Formula & Space group & System & expt. & Method & Work function [eV] \\
\hline
Ru3Co2Ni & P3m1 & (11-20)-oriented surface, 5.3 Å slab & - & LDA & 4.5 \\
MnFeB2 & Amm2 & (010)-oriented surface, 5.8 Å slab & - & GGA-PBEsol & 4.7 \\
PdNiP & - & slab cut parallel to the (100) plane, ~14 Å thick, indexed on the ordered crystal's axes, outermost Ni replaced by Pt & - & optB88-vdW & 5.4 \\
VPd3Cu2 & P4/mmm & (101)-oriented surface, 13.2 Å slab & - & LDA & 4.7 \\
LaCoNiP2 & - & slab cut parallel to the (100) plane, approx. thickness 8 Å, Gd instead of the outermost La & - & r²SCAN & 4.2 \\
tetragonal CeC2 & - & (110)-oriented surface, 13.1 Å slab & CeC2 (I4/mmm): work function 2.49 eV & GGA-PBEsol & 2.7 \\
MnCo4Pd & P2/m & (110) surface, 6.6 Å film & - & GGA-PBEsol & 4.6 \\
NbNiAs & - & slab cut parallel to the (100) plane, approx. thickness 9 Å, P instead of the outermost As & - & MS1 & 4.8 \\